## non-crystalline Si3N4 with 4.3 surface NH2 and 4.3 surface NH per square nanometer, reaction N-H* + Hf(NMe2)4 → N-Hf(NMe2)3* + HNMe2 (Hf(NMe2)4 = tetrakis(dimethylamido)hafnium) at a full inhibitor layer of trichloro(propyl)silane (bound by Si(nPr)Cl3 + H* → SiC3H7Cl2* + HCl; 2.6 per nm²), cell footprint 1.16 nm²
ωB97M-V//r2SCAN+rVV10 results
remark: not checked against measurements; its edge-sharing tetrahedra may be unusually reactive; one patch of a glass that a learned potential made; the separated products may be too high; the slab has a lower form
E(separated products) − E(separated reactants): -0.18 eV